[r2SCAN] Ga2NP in P-3m1: N(E) within ~0.2 eV of E_F = 0.314 states/eV per atom, ⟨v_F⟩ = 9.315 10⁵ m/s